1. the gas-phase reaction GeMe3(OEt) → GeHMe3 + MeCHO: ωB97M(2)//PBE0-D3(BJ) (remark: not checked against measurements) activation enthalpy at 298 K (one step) 260.1 kJ/mol
2. IGZO [P2/m], gallium-site rhenium (ReGa), no cation disorder, net spin moment per supercell 0 μB in charge state +4 and 1 μB in charge state +3: HISS (remark: an unsure charge correction; this method missed its lab check) transition level above valence band (+4/+3) 0.90 eV, transition level below conduction band (+4/+3) 3.14 eV